Calculations on ordered Mg0.5Hg0.5O (P3m1) with MACE-MPA-0 (machine-learned potential) yield a formation energy of -1.48 eV per atom.
With DFT (PBE), we obtain for LiHZnP2O7 (P-1) a formation energy of -1.99 eV per atom.
Calculations on GeSb2S4 (I-4m2) with DFT (PBE) yield a formation energy of -0.15 eV per atom.
With DFT (PBE), we obtain for Cr4PdC2P (I4/mcm) a formation energy of 0.16 eV per atom.
With PBE+U, we obtain for Ba3CoRuO6 (C2/c) a formation energy of -2.34 eV per atom.
Calculations on barium cuprate (BaCuO2) (Cmcm) with DFT (PBEsol) yield a formation energy of -1.75 eV per atom.
Calculations on HfMn6Sn4Ge2 (P6/mmm) with PET-OMat-S (machine-learned potential) yield a formation energy of -0.19 eV per atom.
With RPBE, we obtain for ordered CdS0.5Se0.5 (P3m1) (P3m1 atomic arrangement with 33% mixed pairs) a formation energy of -0.65 eV per atom.
With DFT (PBE), we obtain for Sc2LuAlO6 (R3) a formation energy of -3.31 eV per atom.
Calculations on GePbCSn (P3m1) with DFT-LDA (remark: doubtful: it includes the strain energy of another functional's geometry) yield a formation energy of 0.78 eV per atom.
Calculations on Zn7S2Se5 (R3m) with SevenNet-l3i5 (machine-learned potential) yield a formation energy of -0.74 eV per atom.
Calculations on In2TlAlSb4 (P-4m2) with MACE-MPA-0 (machine-learned potential) yield a formation energy of -0.06 eV per atom.
With DFT-LDA, we obtain for SbNbTe4 (Cmmm) a formation energy of 0.02 eV per atom.
Calculations on NdFeSn4 (I4/mcm) with DFT (PBE) yield a formation energy of -0.21 eV per atom.
With r2SCAN meta-GGA, we obtain for K2RbSbCl6 (Fm-3m) a formation energy of -1.65 eV per atom.
Calculations on HfZrVSe6 (P3m1) with DFT (PBEsol) (remark: doubtful: it includes the strain energy of another functional's geometry) yield a formation energy of -1.13 eV per atom.